DFT results

| Compound | Space group | Case | Theory | Remark | Result |
|---|---|---|---|---|---|
| monoclinic ZrO2 | P21/c | vacancy of Zr, charge -3, spin 1/2, about C1 symmetry, nucleus: Zr with 7 O at 1.92 to 2.32 Å, 2.12 Å from the atom with the most spin | DD-PBE0 on HSE06 geometries | this charge is never the stable one | ⁹¹Zr quadrupole coupling constant CQ -32.2 MHz; net spin within the atom's Voronoi cell -0.013 electrons |
| a-SiO2 (4.1 Si-CH3/nm²) | - | O atom (bonded to O and Si of the surface) of adsorbed atomic O, coverage 0.69 per nm² | HSE06 ΔSCF on r²SCAN+rVV10 geometries | its lab check passed, but had no case like this; one small patch, and a learned potential made the glass; at best metastable, as a reacted form is lower; a bond of the surface opens; less sure, as electrons probably drifted into a level that the hole pulls down | O 1s core-electron binding energy (CEBE) from the adsorbate-free substrate's vacuum level on a scale anchored to one measured line 538.23 eV; O 1s chemical shift referenced to the substrate's own O 1s line 0.95 eV |
| amorphous In-Ga-Zn-O (In:Ga:Zn = 1:2:1) | - | Zn atom (bonded to 4 O; 3.63 Å from the defect) at an O vacancy holding one H (charge +1; as H on metal; the missing O was bonded to 1 In, 2 Ga and 1 Zn; nearest metals Ga at 1.8 Å, Ga at 2.1 Å, In at 2.2 Å, Zn at 2.4 Å and Zn at 3.6 Å) | r2SCAN | such values missed their lab check; a learned potential made the glass | QCC C_Q for Zn-67 -22.5 MHz; electric-field-gradient (EFG) asymmetry η 0.55 |
| elementary step TaNCl3* → TaCl3* + N* over the nitrogen-terminated (10-11) facet of ε-phase TaN | - | - | harmonic transition-state theory on r²SCAN+rVV10//rev-vdW-DF2 | the same calculation in rev-vdW-DF2 missed its lab check on barriers; the saddle is mainly another motion than the bond's breaking | log10 of the forward rate constant in s⁻¹ at 200 °C -7.2; log10 of the forward rate constant in s⁻¹ at 300 °C -3.8; log10 of the forward rate constant in s⁻¹ at 400 °C -1.4; log10 of the backward rate constant in site⁻¹ s⁻¹ at 300 °C and unit coverages 4.3 |
| aqueous oxidation of the Si-H bond of Si(SiH3)2F-H (a cluster model of silicon) by H2O2 with HF | - | 3 further explicit waters, etchant at 1 mol/L, its parts already together, one-step oxidation | LC-ωPBE-D3(BJ)/SMD//B3LYP-D4 | this method missed its lab check | Gibbs free energy of association of the separated reactants into the reactant complex at 25 °C 19.1 kJ mol⁻¹; ΔG(separated reactants → TS) at 25 °C with Si–O/H–O forming, Si–H/O–O breaking and 4 H transferring 120.5 kJ mol⁻¹; relative Gibbs energy of the post-reaction complex (25 °C, separated reactants as zero) -427.8 kJ mol⁻¹ |
| InAs | - | O dopant on an As site, charge +1, no free-carrier scattering, 1e20 defects/cm³ | r²SCAN + T-matrix and Boltzmann transport | this method missed its lab check on dopants that give free carriers; the defect's scattering is probably a little low; the host's gap nearly or wholly closes in this functional; rough, as an atom is too loosely held to be harmonic | phonon thermal conductivity at 200 K 10.4 W m-1 K-1; phonon thermal conductivity at 400 K 6.65 W m-1 K-1; phonon thermal conductivity at 600 K 4.87 W m-1 K-1 |
| a-HfO2 with an OH site density of 6.7 sites/nm² | - | reaction O-H* + HfCp2Cl2 → O-Hf(C5H5)Cl2* + CpH (HfCp2Cl2 = dichlorobis(cyclopentadienyl)hafnium) at a full inhibitor layer of bis(dimethylamino)dimethylsilane (bound by SiMe2(NMe2)2 + H* → SiC4H12N* + C2H7N; 1.7 per nm²), less one molecule per cell,, 1.19 nm² cell | r²SCAN+rVV10 | not checked against measurements; from a constrained structure, not a true saddle; one patch of a glass that a learned potential made | apparent barrier (transition state vs. separated reactants) 0.90 eV; activation energy from the adsorbed state 2.22 eV; ΔE‡ shift of the TS level by the inhibitor (inhibited − uninhibited, best site on each) 1.61 eV |
| dissociation step *CH3NH2 → *CH3 + *NH2 on the (100) facet of HfN terminated by both Hf and N | - | - | r²SCAN+rVV10//rev-vdW-DF2 | not checked against measurements; the program warned about an electronic state | reaction energy relative to isolated adsorbed species, without coadsorbate interactions -1.37 eV |
| Mg monomer on Mo(110) | - | - | RPBE | the same calculation in r2SCAN+rVV10 missed its lab check on metal adatoms | Ead, free-atom reference (negative for exothermic adsorption) -1.680 eV |
| H-terminated Si(111) (one H per top Si atom) with 5.2 H per nm² replaced by Cl | - | 1.15 nm² cell | r²SCAN+rVV10 | from a provisional projection | initial-state average ICOHP of the back bonds to Si left unbroken, for surface Si that gains 1 added Cl neighbours -5.55 eV; average back-bond ICOHP to Si after surface modification (unbroken bonds, surface Si with 1 added Cl) -5.54 eV |
| bare a-InGaZnO4 | - | Cl atom (bonded to Zr, and to Ga of the surface) of intact adsorbed ZrCl4, coverage 0.86 per nm² | HSE06 ΔSCF on r²SCAN+rVV10 geometries | its lab check passed, but had no case like this; one small patch, and a learned potential made the glass | Cl 2p3/2 core-electron binding energy (CEBE) from the adsorbate-free substrate's vacuum level on a scale anchored to one measured line 204.71 eV |
| aqueous cleavage of the Si-N bond of SiF3-NHSiH3 (a cluster model of silicon nitride) by acetic acid | - | 3 further explicit waters, etchant at 1 mol/L, associative path | PBE0-D3(BJ)/SMD//B3LYP-D4 | this method missed its lab check | ΔG of TS5 (Si–N cleavage) vs. separated reactants at 25 °C 26.5 kJ mol⁻¹; relative Gibbs energy of the post-reaction complex (25 °C, separated reactants as zero) -21.4 kJ mol⁻¹ |